## YMoB₄ (space group Pbam, #55)
r²SCAN's bands fitted to HSE06's (with spin-orbit coupling) results
HSE06+SOC band gap of the bands used: 0.54 eV

## CaDy₃Mn₄Si₄ (space group P4mm, #99)
r²SCAN+DMFT at 600 K with a fixed double counting results
relative resistivity variation (assumed scattering rate 1/τ → 0.1/τ): 3 %
DMFT power factor in the paramagnetic state at 600 K: 0.1 μW/(cm K²)
κel (DMFT, PM phase, T = 600 K): 5.7 W m-1 K-1

## CaTa2O6 (space group Pnma)
HSE results
formation energy per atom: -3.12 eV/atom

## Ir₂ZrSi (space group Cmcm, #63), (112) face
r²SCAN results
γ_surf: 2.02 J/m^2

## β-iron(II) molybdate (space group C2/m, #12)
r²SCAN+U with the gap of HSE06, with independent particles results
thin-film extinction coefficient (k) at λ = 365 nm: 0.19
optical constant n of the film at a wavelength of 365 nm: 2.27

## YCuSb₂ (space group P4/nmm, #129)
r²SCAN+rVV10, for the best-conducting or the mean polarisation results
remark: above a zero of ε1 at 2.12 eV that is too damped to count
ħω_p of the lowest plasmon (most conductive polarisation or polarisation average): 15.25 eV

## PbHf(BO3)2 (space group R-3)
HSE results
calculated min. direct gap: 5.77 eV

## Th₅C₄ (space group R3̄m, #166)
r²SCAN results
formation energy per atom: -0.39 eV/atom

## Tl₂Hg₃S₄ (space group C2/c, #15)
DEVSIM, from AMSET on HSE06's bands results
on-state current of the n-type transistor: 370 μA/μm

## Ca₂NbO₄ (space group Pbam, #55)
r²SCAN results
shear modulus: 62 GPa
Young's modulus (Y): 160 GPa

## Rh₂HfSi (space group Fm3̄m, #225), (331) face
r²SCAN results
remark: perhaps lowered by a distortion
γ_surf: 1.35 J/m^2

## skutterudite Ge₃Ir₂S₃
r²SCAN+rVV10 results
formation energy per atom: -0.59 eV/atom

## Na₄GaAl₂Si₃O₁₂Cl (space group Cc, #9)
HSE results
calculated E_gap: 6.34 eV

## Sc₂CuAl₃ (space group R3̄m, #166)
r²SCAN with the coupling to phonons results
γ (r2SCAN, with SOC correction if any): 11.86 mJ/(mol K²)

## alpha-Ga₄GeO₈
harmonic phonons in HSE06 (as a correction to r²SCAN's) results
average phonon frequency (HSE06): 407.9 cm-1
harmonic ZPVE at the HSE06 level: 75.9 meV atom⁻¹
lowest phonon frequency at cell-doubling wavevectors (HSE06, negative if imaginary): 66 cm-1
HSE06 phonon cutoff frequency ω_max: 833 cm-1

## Ca3ZnO4 (space group P63mc)
r²SCAN results
mean atomic volume: 15.1 Å³/atom

## MgHf₄N₅ (space group I4/m, #87), anion: N
r²SCAN results
hydrolysis reaction energy ΔE for NH₃ generation: -1.79 eV per H₂O

## double perovskite La₂ZnRhO₆, (102̄) face
r²SCAN results
work function: 3.79 eV

## Ti₃Rh₂In₃ (space group P6̄2m, #189)
linear response in r²SCAN results
dimensionless e-ph coupling constant: 0.28

## La3ScIn4 (space group P4/mmm)
r²SCAN results
mean atomic volume: 28.6 Å³/atom

## TiV₂O₇ (space group Pa3̄, #205)
HSE results
calculated E_gap: 3.43 eV

## TiWB₃ (space group Cmcm, #63)
r²SCAN results
shear modulus: 247 GPa
Young's modulus (Y): 584 GPa

## Sr3Ta2O8 (space group I41/a), (101) surface
r²SCAN results
γ_surf: 0.72 J/m^2

## Sr₅Bi₂Te₂S₆ (space group P3̄m1, #164)
Boltzmann equation in r²SCAN+rVV10 results
fractional contribution of intermode tunnelling to κph at T = 300 K from the phonon Boltzmann equation in r2SCAN: 6.22 %
κL,max/κL,min at 300 K (r2SCAN, BTE): 4.24
minimum principal component of κph(300 K) from the BTE at the r²SCAN level: 0.81 W m-1 K-1
mean phonon Γ/ω at 300 K (r2SCAN BTE): 1.48 %
lattice thermal conductivity (κxx + κyy + κzz)/3 at 300 K (r2SCAN, BTE): 2.57 W m-1 K-1

## Sr3Al2As4 (space group C2/c)
AMSET without the carriers' screening of phonons (r²SCAN's bands fitted to HSE06's, with spin-orbit coupling) results
relative contribution of polar optical phonons to hole scattering in the pure crystal at 600 K: 99 %
AMSET p-type PF_best/PF_worst at 600 K and the optimal doping for the best axis: 4.7
AMSET best-axis power factor S²σ at optimal hole doping at 600 K: 7.5 μW/(cm K²)
σ (p = 10¹⁹ cm⁻³, 600 K, AMSET): 33 S/cm
hole mobility at p = 10¹⁹ cm⁻³ and 600 K (AMSET): 21 cm²/(V s)

## HfSnO₃ (space group R3̄, #148)
AMSET without the carriers' screening of phonons (r²SCAN's bands fitted to HSE06's, with spin-orbit coupling) results
relative contribution of polar optical phonons to hole scattering in the pure crystal at 900 K: 97 %
AMSET p-type PF_best/PF_worst at 900 K and the optimal doping for the best axis: 1.9
AMSET best-axis power factor S²σ at optimal hole doping at 900 K: 2.8 μW/(cm K²)
σ (p = 10¹⁹ cm⁻³, 900 K, AMSET): 11 S/cm
hole mobility at p = 10¹⁹ cm⁻³ and 900 K (AMSET): 7 cm²/(V s)

## MgHf₃O (space group Cmcm, #63)
r²SCAN results
bulk elastic modulus: 118 GPa

## Ba₂YAs₃ (space group C2/m, #12)
r²SCAN, with independent particles results
thin-film extinction coefficient (k) at λ = 193 nm: 1.91
optical constant n of the film at a wavelength of 193 nm: 1.91

## ordered Ba₀.₇₅Sr₀.₂₅MoO₄ (space group P4̄, #81), temperature: 900, bands: hse06, carriers: electrons, doping: 19
phonons at Γ and the response to a field (r²SCAN+U) results
DC dielectric constant specified in the AMSET settings: 9.6
effective energy of the polar optical phonons: 37 meV

## Ga₄SnO₈ (space group C2/m, #12)
HSE results
calculated min. direct gap: 4.15 eV

## NaLu2F7 (space group R-3m)
DD-r²SCANH with spin-orbit coupling results
Eg^dir − Eg (DD-r2SCANH): 0.02 eV

## RaMgF4 (space group Cmcm)
HSE results
calculated min. direct gap: 8.96 eV